With r²SCAN, we obtain for a disordered solid solution of ZnSiP1.5As0.5 (I-42d) a mixing energy of 5.1 meV/atom, an interaction parameter of 0.055 eV per shared site, a density of 3.77 g/cm³ and a volume above Vegard's law of -0.1 %.